DFT results

formula & symmetry & theory & remark & E$_{form}$ [eV/atom] \\
\hline
BaNi3 & R-3m & HSE06 hybrid DFT & doubtful: it includes the strain energy of another functional's geometry & 0.1 \\
RbLiWO$_{4}$ & I$\bar{4}$, No. 82 & r2SCAN+D3(BJ) & - & -2.4 \\
Zr$_{3}$Rh$_{2}$PdAlIn$_{2}$ & Amm2, No. 38 & HSE06 hybrid DFT & - & -0.9 \\
PtV$_{2}$S$_{6}$ & C2/m, No. 12 & rVV10 & - & -0.8 \\
BaInSb & Pnma, No. 62 & DFT-LDA & doubtful: it includes the strain energy of another functional's geometry & -0.7 \\
SrW2O6 & C2/m & DFT (PBEsol) & - & -2.4 \\
Sr$_{3}$LaPd$_{4}$As$_{4}$ & C2/m, No. 12 & vdW-DF & doubtful: it includes the strain energy of another functional's geometry & -1.1 \\
PtAgCu$_{2}$ & I4/mmm, No. 139 & HSE06 hybrid DFT & doubtful: it includes the strain energy of another functional's geometry & -0.1 \\
Mn$_{3}$V$_{3}$Si$_{2}$ & Pn$\bar{3}$m, No. 224 & DFT (PBEsol) & doubtful & -0.3 \\
TaW$_{2}$ & C2/m, No. 12 & PET-OMat-S (machine-learned potential) & - & -0.1 \\
Mn$_{8}$Co$_{4}$SiGe$_{3}$ & P$\bar{4}$3m, No. 215 & DFT (PBEsol) & - & -0.3 \\
Be$_{2}$SbN$_{3}$ & Cmc2$_{1}$, No. 36 & PET-OMat-S (machine-learned potential) & - & -0.4 \\
Pt$_{3}$TaTeSe$_{7}$ & Pm, No. 6 & r2SCAN+D3(BJ) & - & -0.5 \\
TiAlCoCu$_{2}$ & Cmcm, No. 63 & DFT (PBEsol) & - & -0.4 \\
Mg3V2O8 & Cmce & HSE06 hybrid DFT & doubtful: it includes the strain energy of another functional's geometry & -2.7 \\
Fe$_{2}$Pd$_{6}$Cu & Fmmm, No. 69 & PET-OMat-S (machine-learned potential) & - & -0.1 \\
MgZr$_{3}$ & R$\bar{3}$m, No. 166 & DFT (PBEsol) & - & 0.0 \\
Sr5N2Se2 & C2/m & DFT (PBEsol) & - & -1.2 \\
HfCuGe$_{2}$ & P4/nmm, No. 129 & vdW-DF-cx & doubtful: it includes the strain energy of another functional's geometry & -0.4 \\
GaAlBAs$_{3}$ & Imm2, No. 44 & OFR2 & doubtful: it includes the strain energy of another functional's geometry & -0.2 \\
Rh$_{2}$AgSn$_{4}$ & R$\bar{3}$m, No. 166 & TM & doubtful: it includes the strain energy of another functional's geometry & -0.4 \\
Y4Mg6SiGe3 & P1 & HSE06 hybrid DFT & doubtful: it includes the strain energy of another functional's geometry & -0.5 \\
NaLiMnI2Br2 & C2 & DFT-LDA & doubtful: it includes the strain energy of another functional's geometry & -1.2 \\
CoCuInSb & Pmn2$_{1}$, No. 31 & PET-OMat-S (machine-learned potential) & - & 0.1 \\